At the DFT-r2SCAN level, Nb at the Σ13 (31-40)[0001] symmetric tilt grain boundary in hcp Ru (one solute per 0.83 nm² of GB, occupying the most loosely packed Ru site) (remark: this method missed its lab check) shows an E_seg relative to a substitutional site in bulk Ru (negative if bound) of -1.01 eV.